First-principles data

[RPBE//rev-vdW-DF2] the reaction cyclo[CCCH2CH2CHCHCH2CH2]* → cyclo[CCCH2CH2CHCHCH2CH]* + H* on Ru(0001): activation energy from the adsorbed reactant = 0.49 eV
[rev-vdW-DF2] splitting of chemisorbed N(CH₃)₃ into adsorbed CH₃N(CH₂)CH₃ and a hydrogen adatom on Al-terminated θ-CuAl₂(001) (remark: this method missed its lab check): activation energy from the adsorbed reactant = 1.46 eV, E_TS relative to the gas-phase reactant = 0.48 eV